Calculated properties

We ran r2SCAN+rVV10 on the reaction [C5H13O2Si]* + Mo(PhEt)2 → [C5H13O2Si]Mo(PhEt)* + PhEt (Mo(PhEt)2 = bis(ethylbenzene)molybdenum) at a full inhibitor layer of trimethoxy(propyl)silane (bound by Si(nPr)(OMe)3 + H* → SiC5H13O2* + CH4O; 2.8 per nm²) on amorphous SiO₂ with 4.1 OH per 100 Å² of surface (1.45 nm² cell) (remark: not checked against measurements; from a constrained structure, not a true saddle; one patch of a glass that a learned potential made; the slab has a lower form) and found that its apparent activation energy relative to the separated reactants is 2.16 eV and its surface reaction barrier starting from the adsorbed state is 2.88 eV.
We ran rev-vdW-DF2//r2SCAN+rVV10 on the reaction [I]* + HfCp(NMe2)3 → NMe2* + [I]Hf(C5H5)(NMe2)2 (HfCp(NMe2)3 = (cyclopentadienyl)tris(dimethylamido)hafnium) at a full inhibitor layer of iodoethane (bound by EtI → C2H5* + I*; 1.7 per nm²) on amorphous HfO₂ with 6.7 OH per 100 Å² of surface (1.19 nm² cell) (remark: not checked against measurements; from a constrained structure, not a true saddle; one patch of a glass that a learned potential made) and found that its apparent activation energy relative to the separated reactants is 0.35 eV and its surface reaction barrier starting from the adsorbed state is 1.28 eV.